Simulation summary

M-type GdTaO4 in C2/c, Re substituting for Ta, 1 in 4 by PBEsol -> ΔE_sub 5.8 eV
ordered Ge0.2Si0.8O2 in Cm, fluorine-for-oxygen substitution (F_O) (site 3 of 7), 1 of 20 replaced by HSE06 -> ΔE_sub 3.3 eV
CaAu2Zn2Ga2 in R-3m, aluminum-for-zinc substitution (Al_Zn), 1 of 8 replaced by PET-OMat-S (machine-learned potential) -> ΔE_sub -0.2 eV
BaLaSb in I4/mmm, Bi substituting for Sb, 1 in 10 by HSE06 -> ΔE_sub 0.4 eV
Mo3Ir in Pm-3n, gallium-for-iridium substitution (Ga_Ir), 1 of 8 replaced by SOGGA -> ΔE_sub -0.4 eV
MgCuVO4 in Cmcm, sulfur-for-oxygen substitution (S_O) (4-fold site), 1 of 16 replaced by r2SCAN -> ΔE_sub 3.1 eV
CdSnGeO4 in Pmc21, bismuth-for-germanium substitution (Bi_Ge), 1 of 4 replaced by r2SCAN (remark: doubtful: it includes the strain energy of another functional's geometry) -> ΔE_sub 0.6 eV
TiSnS2Se2 in Cm, P substituting for S (site 3 of 3), 1 in 12 by PET-OMat-S (machine-learned potential) -> ΔE_sub 0.8 eV
ordered Cd0.2Hg0.8Te in I-4, antimony-for-tellurium substitution (Sb_Te) (next to 4 Hg), 1 of 15 replaced by LDA -> ΔE_sub 0.8 eV
strontium pyrotantalate in Cmcm, hydrogen-for-oxygen substitution (H_O) (site 4 of 5), 1 of 28 replaced by r2SCAN -> ΔE_sub 5.3 eV
Hf2As in P31m, lead-for-arsenic substitution (Pb_As) (site 1 of 2), 1 of 9 replaced by PBEsol -> ΔE_sub 3.0 eV
ScCuGe in P31m, Si substituting for Ge (next to 3 Cu and 6 Sc), 1 in 9 by r2SCAN -> ΔE_sub 0.1 eV